Simulation summary

1. monoclinic Ag3Au4Al2 in C2/m, #12: r2SCAN meta-GGA interband ε2 (3 eV) 7.4, interband ε2 (5 eV) 3.8
2. tetragonal Sr2MgAg4Sn3 in P-4m2, #115: r2SCAN meta-GGA states at Fermi level with spin-orbit coupling 0.44 per eV per atom
3. FePt5Sb in P4/mmm: r2SCAN meta-GGA bulk modulus 202 GPa
4. trigonal CsKMoBr6 in P312, #149: r2SCAN+U+rVV10 net magnetic moment 0.00 μB per atom